DFT results

Crystal  Space group  Case  Functional  Mean density of states in a window of roughly ±0.4 eV centred on E_F [states/eV per atom]  Spin polarization near the Fermi level [%]  M_tot per cell [μ_B]  Maximum spin magnetic moment on a single atom [μ_B]
TiNbCo5Al  P4/mmm  neutral Nb-on-Ti antisite, 32-atom cell  r2SCAN  0.493  -3.44  3.995  1.250